1. bare ruthenium (0001) substrate, band of the C-C stretch of CH bonded to two C and Ru (mixed with the bend of CH bonded to two C and Ru; the 4th highest in wavenumber of 4 such; one mode per cell) at the reacting site after the step C5H5* → C5H4* + H* (earlier: Cp is adsorbed alone), A_cell = 1.0 nm²: rev-vdW-DF2 (remark: not checked against measurements; the product may have lower forms) out-of-plane IR intensity per cell 0.0 km/mol